compound, space group, functional, remark, maximum zone-center phonon frequency (no LO-TO splitting) [cm⁻¹]
Sc2RuCu2, I4/mmm, GGA-PBEsol, doubtful; without LO-TO splitting, 301